Calculated properties

interstitially incorporated Rh in amorphous Zn<sub>2</sub>SiO<sub>4</sub>, charge +1, Fermi level at mid-gap, mean over cells' lowest sites / HSE06 on r2SCAN geometries (remark: not checked against measurements; a learned potential made the glass) / E<sub>sol</sub> vs. isolated Rh atom -3.37 eV
RhSi in Pnma, Cr on Rh's site / optB86b-vdW on r2SCAN geometries (remark: not checked against measurements) / solution energy of Cr relative to bulk Cr and bulk Rh 1.64 eV
tetragonal AlTiN<sub>2</sub> in #141, chlorine trapped by the nitrogen vacancy, Cl next to 3 Al and 3 Ti and 2 N, including the vacancy's formation, Cl taken from Cl2 gas, removed N referred to the pure element / r2SCAN+rVV10 on rescaled r2SCAN geometries (remark: not checked against measurements) / heat of solution without zero-point correction 5.23 eV / ΔE<sub>sol</sub> (with r2SCAN ZPE correction) 5.28 eV
single Sn impurity in phosphosilicate glass at 1 P : 8 Si, charge +1, Fermi level at mid-gap, mean over cells' lowest sites / DFT-r2SCAN (remark: not checked against measurements; the glass is a bond-switching model) / E<sub>sol</sub> vs. bulk Sn 1.91 eV / E<sub>sol</sub> vs. isolated Sn atom -1.22 eV
cubic TiRu in #221, Rh replacing Ru (Rh<sub>Ru</sub>) / PBEsol on r2SCAN geometries (remark: not checked against measurements) / solution energy of Rh relative to bulk Rh and bulk Ru -0.09 eV
interstitially incorporated Ni in amorphous La<sub>2</sub>Hf<sub>2</sub>O<sub>7</sub>, charge +2, Fermi level at mid-gap, mean over cells' lowest sites / DFT-r2SCAN (remark: not checked against measurements; a learned potential made the glass) / E<sub>sol</sub> vs. bulk Ni 1.16 eV / E<sub>sol</sub> vs. isolated Ni atom -3.43 eV
ZrSi2 in Cmcm, P trapped at a vacancy of Zr, P next to 2 Si and 5 Zr, one Si atom moved from its own site to a site of Zr, including the vacancy's formation, P taken from PH3 with release of H2, removed Zr referred to the pure element / RPBE on rescaled r2SCAN geometries (remark: not checked against measurements) / heat of solution without zero-point correction 4.00 eV / ΔE<sub>sol</sub> (with r2SCAN ZPE correction) 3.82 eV
hexagonal niobium diboride in #191, Pd replacing Nb (Pd<sub>Nb</sub>) / PBEsol on r2SCAN geometries (remark: not checked against measurements) / solution energy of Pd relative to bulk Pd and bulk Nb 3.04 eV
tetragonal niobium trialuminide in #139, chlorine trapped by the niobium vacancy, Cl next to 8 Al, including the vacancy's formation, Cl taken from Cl2 gas, removed Nb referred to the pure element / r2SCAN+rVV10 on rescaled r2SCAN geometries (remark: not checked against measurements) / heat of solution without zero-point correction 3.09 eV / ΔE<sub>sol</sub> (with r2SCAN ZPE correction) 3.11 eV
tetragonal Ta<sub>4</sub>N<sub>5</sub> in #87, In replacing N (In<sub>N</sub>), the lowest of the inequivalent sites, rich limits set by the pure elements or spontaneous vacancies, ignoring other compounds / DFT-r2SCAN (remark: not checked against measurements) / solution energy of In under Ta-rich conditions, relative to bulk In 3.94 eV / solution energy of In under N-rich conditions, relative to bulk In 5.51 eV
Mo3Si in Pm-3n, Cu on Si's site, rich limits set by the pure elements or spontaneous vacancies, ignoring other compounds / optB86b-vdW on r2SCAN geometries (remark: not checked against measurements) / solution energy of Cu under Mo-rich conditions, relative to bulk Cu 0.17 eV / solution energy of Cu under Si-rich conditions, relative to bulk Cu 1.40 eV
hexagonal tungsten carbide in #187, Cd replacing W (Cd<sub>W</sub>) / DFT-r2SCAN (remark: not checked against measurements) / solution energy of Cd relative to bulk Cd and bulk W 6.15 eV
orthorhombic nickel monosilicide in #62, Cr at an interstitial site (Cr<sub>i</sub>) / RPBE on r2SCAN geometries (remark: not checked against measurements; it pushes an atom of Ni off its site) / Cr defect formation energy (reference: elemental bulk Cr) 1.70 eV
hexagonal vanadium mononitride in #187, Be replacing N (Be<sub>N</sub>), rich limits set by the pure elements or spontaneous vacancies, ignoring other compounds / PBEsol on r2SCAN geometries (remark: not checked against measurements; a structure wasn't relaxed in its final electronic state) / solution energy of Be under V-rich conditions, relative to bulk Be 3.93 eV / solution energy of Be under N-rich conditions, relative to bulk Be 6.69 eV
tetragonal ruthenium oxide in #136, sulfur trapped by the ruthenium vacancy, S next to 3 O, including the vacancy's formation, S taken from S2 gas, removed Ru referred to the pure element / PBEsol on rescaled r2SCAN geometries (remark: not checked against measurements; run without spin, though r2SCAN would give the crystal moments) / heat of solution without zero-point correction 1.52 eV / ΔE<sub>sol</sub> (with r2SCAN ZPE correction) 1.59 eV
tetragonal iridium dioxide in #136, Au replacing O (Au<sub>O</sub>), rich limits set by the pure elements or spontaneous vacancies, ignoring other compounds / optB86b-vdW on r2SCAN geometries (remark: not checked against measurements) / solution energy of Au under Ir-rich conditions, relative to bulk Au 5.69 eV / solution energy of Au under O-rich conditions, relative to bulk Au 7.11 eV
trigonal tantalum hemicarbide in #164, Pd replacing C (Pd<sub>C</sub>) / PBEsol on r2SCAN geometries (remark: not checked against measurements) / solution energy of Pd relative to bulk Pd and diamond 6.76 eV
cubic AlIr in #221, iodine trapped by the aluminum vacancy, I next to 8 Ir and 6 Al, including the vacancy's formation, I taken from HI with release of H2, removed Al referred to the pure element / r2SCAN+rVV10 on rescaled r2SCAN geometries (remark: not checked against measurements; the real crystal is probably full of vacancies, unlike this ideal one) / heat of solution without zero-point correction 8.54 eV / ΔE<sub>sol</sub> (with r2SCAN ZPE correction) 8.55 eV
tetragonal ditungsten nitride in #141, Pd at an interstitial site (Pd<sub>i</sub>) / RPBE on r2SCAN geometries (remark: not checked against measurements; the host's order may not be its lowest; a lower, disordered structure isn't counted) / Pd defect formation energy (reference: elemental bulk Pd) 5.06 eV
hexagonal zirconium in #194, substitutional Hf impurity (Hf<sub>Zr</sub>) / PBEsol on r2SCAN geometries (remark: not checked against measurements) / Hf defect formation energy (reference: elemental bulk Hf) 0.00 eV
trigonal diniobium nitride in #162, La replacing Nb (La<sub>Nb</sub>), rich limits set by the pure elements or spontaneous vacancies, ignoring other compounds / optB86b-vdW on r2SCAN geometries (remark: not checked against measurements) / solution energy of La under Nb-rich conditions, relative to bulk La 2.59 eV / solution energy of La under N-rich conditions, relative to bulk La 1.01 eV
hexagonal titanium diboride in #191, Mn replacing Ti (Mn<sub>Ti</sub>), rich limits set by the pure elements or spontaneous vacancies, ignoring other compounds / PBEsol on r2SCAN geometries (remark: not checked against measurements; may not be converged with the cell's size) / solution energy of Mn under Ti-rich conditions, relative to bulk Mn 3.21 eV / solution energy of Mn under B-rich conditions, relative to bulk Mn -0.18 eV
interstitial Fe in OSG (SiCOH) (a quarter of bridging linkages CH<sub>2</sub>), charge +1, Fermi level at mid-gap, mean over cells' lowest sites / DD-PBE0 on r2SCAN geometries (remark: not checked against measurements; the glass is a bond-switching model) / E<sub>sol</sub> vs. isolated Fe atom -0.84 eV
TiSi2 in Cmcm, Zr on Si's site, the lowest of the inequivalent sites, rich limits set by the pure elements or spontaneous vacancies, ignoring other compounds / optB86b-vdW on r2SCAN geometries (remark: not checked against measurements) / solution energy of Zr under Ti-rich conditions, relative to bulk Zr 0.09 eV / solution energy of Zr under Si-rich conditions, relative to bulk Zr 0.94 eV